First-principles data

Formula & Symmetry & System & Functional & Remark & Result & lab value \\
\hline
IrNi$_{4}$Si$_{10}$ & Immm, orthorhombic & - & DFT (PBEsol) & - & DOS within ~0.4 eV of E$_{F}$ 0.234 states/eV per atom & - \\
Mo6NiSe8 & R-3 & - & DFT (PBE) & - & DOS within ~0.4 eV of E$_{F}$ 0.706 states/eV per atom; DOS spin polarization near E$_{F}$ -8.79 %; highest spin magnetic moment among all atomic sites 0.243 μ_B & - \\
Nb4MnS8 & P63/mmc & - & DFT (PBEsol) & not the ground state & DOS within ~0.4 eV of E$_{F}$ 0.405 states/eV per atom; DOS spin polarization near E$_{F}$ 20.43 %; highest spin magnetic moment among all atomic sites 2.994 μ_B & Mn0.25NbS2 (alloy): ordered moment = 3.4 μB (for Mn, 4.2 K) \\
TiMn$_{2}$ Laves phase & - & - & DFT (PBE) & - & DOS within ~0.4 eV of E$_{F}$ 1.244 states/eV per atom & - \\
InAg$_{3}$O$_{2}$ & Cmce, orthorhombic & biaxial ε$_{∥}$ = -1.5%, (100) plane & PBE+D3(BJ) & - & DOS within ~0.4 eV of E$_{F}$ 0.112 states/eV per atom & - \\
ordered W$_{0.25}$Mo$_{0.75}$Si$_{2}$ & C2/m, monoclinic & biaxial ε$_{∥}$ = +0.8%, (001) plane & r2SCAN meta-GGA & - & DOS within ~0.4 eV of E$_{F}$ 0.099 states/eV per atom; ΔE vs. the undeformed cell 2.728 meV atom⁻¹; direction-averaged in-plane stress σ$_{ip}$ (positive for tension) 4.155 GPa & - \\
NbTiS$_{4}$ & Pmn2$_{1}$, orthorhombic & - & PW91 & - & DOS within ~0.4 eV of E$_{F}$ 0.460 states/eV per atom & - \\
Zr$_{2}$TiMoSe$_{8}$ & P2/m, monoclinic & - & rev-vdW-DF2 & - & DOS within ~0.4 eV of E$_{F}$ 0.473 states/eV per atom & - \\
MnNi & Amm2, orthorhombic & uniaxially strained by +1% along [010] & r2SCAN meta-GGA & doubtful: the average over energy may be far from the value at the Fermi level itself, and can even change the other way & DOS within ~0.4 eV of E$_{F}$ 0.846 states/eV per atom & - \\
Zr4Al2CO & P312 & - & optB88-vdW & - & DOS within ~0.4 eV of E$_{F}$ 0.399 states/eV per atom & - \\
Si2CGe & P3m1 & - & DFT (PBE) & - & DOS within ~0.4 eV of E$_{F}$ 0.190 states/eV per atom & - \\
Si6Ge5Sn & P3m1 & +2% uniaxial strain along [0001] & SCAN & - & DOS within ~0.4 eV of E$_{F}$ 0.073 states/eV per atom & - \\
hcp nickel & P6$_{3}$/mmc, hexagonal & nonmagnetic calculation & vdW-DF-cx & doubtful & DOS within ~0.4 eV of E$_{F}$ 2.295 states/eV per atom & - \\
Ag$_{5}$InPO$_{6}$ & P312, trigonal & using the Ag$_{5}$InAsO$_{6}$ cell parameters & DFT-LDA & - & DOS within ~0.4 eV of E$_{F}$ 0.159 states/eV per atom & - \\
ordered WVSe$_{1.5}$Te$_{2.5}$ & P3m1, trigonal & ferromagnetic configuration & DFT (PBE) & - & DOS within ~0.4 eV of E$_{F}$ 0.347 states/eV per atom; DOS spin polarization near E$_{F}$ -20.78 %; highest spin magnetic moment among all atomic sites 1.154 μ_B & - \\
silicon carbide & Pmm2, orthorhombic & biaxial ε$_{∥}$ = +3%, (100) plane & DFT (PBEsol) & - & DOS within ~0.4 eV of E$_{F}$ 0.148 states/eV per atom; direction-averaged in-plane stress σ$_{ip}$ (positive for tension) 11.75 GPa & - \\
Co$_{3}$NiSi$_{8}$ & C2/m, monoclinic & uniaxially strained by -3.6% along [001] & DFT (PBEsol) & - & DOS within ~0.4 eV of E$_{F}$ 0.263 states/eV per atom; ΔE vs. the undeformed cell 11.41 meV atom⁻¹; uniaxial stress (tension positive) -8.255 GPa & - \\
cubic palladium diselenide & - & - & PBE+D2 & - & DOS within ~0.4 eV of E$_{F}$ 0.579 states/eV per atom & - \\
NiCo$_{2}$B & Pnma, orthorhombic & - & optB88-vdW & - & DOS within ~0.4 eV of E$_{F}$ 1.046 states/eV per atom; DOS spin polarization near E$_{F}$ -49.24 %; highest spin magnetic moment among all atomic sites 1.069 μ_B & - \\
ordered Sn$_{0.25}$Ge$_{0.5}$Si$_{0.25}$ & Cm, monoclinic & R3m site ordering, fraction of unlike pairs = 25% & revTPSS & - & DOS within ~0.4 eV of E$_{F}$ 0.062 states/eV per atom & - \\
PdFe$_{2}$ & C2/m, monoclinic & using the MnFe$_{2}$ cell parameters & DFT (PBEsol) & - & DOS within ~0.4 eV of E$_{F}$ 1.240 states/eV per atom; highest spin magnetic moment among all atomic sites 1.181 μ_B & - \\
Pt2SSe3 & P21/m & - & vdW-DF-cx & doubtful: it relaxed to a cell whose proportions differ from the given one's by over 8% & DOS within ~0.4 eV of E$_{F}$ 0.202 states/eV per atom & - \\
TaWS$_{2}$Se$_{2}$ & P3m1, trigonal & biaxial ε$_{∥}$ = +0.5%, (0001) plane & r2SCAN+D3(BJ) & - & DOS within ~0.4 eV of E$_{F}$ 0.319 states/eV per atom; ΔE vs. the undeformed cell 0.719 meV atom⁻¹; direction-averaged in-plane stress σ$_{ip}$ (positive for tension) 1.275 GPa & - \\
CaTi$_{2}$S$_{4}$ & Fd$\bar{3}$m, cubic & - & DFT (PBEsol) & doubtful & DOS within ~0.4 eV of E$_{F}$ 0.757 states/eV per atom; DOS spin polarization near E$_{F}$ 69.10 % & - \\
Sn$_{7}$Si$_{5}$ & P3m1, trigonal & uniaxially strained by +2.4% along [11$\bar{2}$0] & LAK & - & DOS within ~0.4 eV of E$_{F}$ 0.133 states/eV per atom & - \\
VHfTaC$_{3}$ & P3m1, trigonal & - & DFT (PBE) & - & DOS within ~0.4 eV of E$_{F}$ 0.338 states/eV per atom; total energy with respect to the P$\bar{3}$m1 configuration with 33% unlike-atom pairs -1.318 meV atom⁻¹ & - \\
Re4S5Se3 & Pm & - & PBE+D3(BJ) & - & DOS within ~0.4 eV of E$_{F}$ 0.292 states/eV per atom & - \\
Sc2Ta2Al3GaSi4 & C2 & -1% biaxial strain in the (001) plane & DFT (PBEsol) & - & DOS within ~0.4 eV of E$_{F}$ 0.653 states/eV per atom & - \\
Pb$_{2}$SnNb$_{3}$O$_{9}$ & P4/mmm, tetragonal & +1.5% [001]/[100] shear strain & DFT (PBEsol) & - & DOS within ~0.4 eV of E$_{F}$ 0.349 states/eV per atom; ΔE vs. the undeformed cell -0.003 meV atom⁻¹; τ$_{shear}$ 0.088 GPa & - \\
Ge3Bi2Te6 & R3m & +1.6% biaxial strain in the (0001) plane, other dimensions held & rev-vdW-DF2 & - & DOS within ~0.4 eV of E$_{F}$ 0.190 states/eV per atom; ΔE vs. the undeformed cell 4.050 meV atom⁻¹; direction-averaged in-plane stress σ$_{ip}$ (positive for tension) 1.355 GPa & - \\
CuAu-I-type MnPd & - & - & DFT (PBE) & - & DOS within ~0.4 eV of E$_{F}$ 0.464 states/eV per atom; highest spin magnetic moment among all atomic sites 3.830 μ_B & MnPd (CuAuI type, P4/mmm): ordered moment = 4.4 μB (for Mn, 298 K, neutron diffraction) \\
Ta$_{3}$V$_{3}$B$_{8}$ & Cm, monoclinic & biaxial ε$_{∥}$ = -2.4%, (001) plane & DFT (PBEsol) & - & DOS within ~0.4 eV of E$_{F}$ 0.343 states/eV per atom; ΔE vs. the undeformed cell 22.95 meV atom⁻¹; direction-averaged in-plane stress σ$_{ip}$ (positive for tension) -16.73 GPa & - \\